Computed values

Q: What does r2SCAN+rVV10 give for Fe in place of Ti paired with a vacancy of O at the head-to-tail 90° domain wall on (101) in tetragonal PbTiO3 (charge +1, defect at (0.5, 0.5, 0.5) and (0.5, 0.5, 1) of the non-polar parent's cell, one defect per 89 Å² of wall) (remark: not checked against measurements; the periodic cell distorts the wall's potential step; uncorrected for its images' field, which can attract the wall; a lower bound)?
A: The largest overall uphill energy for the domain wall to get past the defect, easier of the two directions is 0.146 eV and the overall energy barrier for the domain wall to pass the defect, harder direction is 0.643 eV.

Task: estimate the r2SCAN on r2SCAN+rVV10 geometries result for N in place of O at the head-to-tail 90° domain wall on (011) in polar orthorhombic (Pca21) Hf0.5Zr0.5O2 (a twin that exchanges b and c, by the operation (a,c,b), cations ordered in planes that alternate along a, charge -1, defect at (0.25, 0.75, 0.75) of the non-polar parent's cell, 3-fold O site, one defect per 75 Å² of wall, wall moving with oxygen staying in its cation tetrahedron) (remark: not checked against measurements; the periodic cell distorts the wall's potential step; the wall slides freely from some places; uncorrected for its images' field, which can attract the wall).
Answer: largest overall uphill energy for the domain wall to get past the defect, easier of the two directions 0.157 eV and overall energy barrier for the domain wall to pass the defect, harder direction 0.187 eV